Computed values

DFT-r2SCAN predicts that Gd3Ir7B2 (R-3m) has a bulk modulus B_0 of 220 GPa.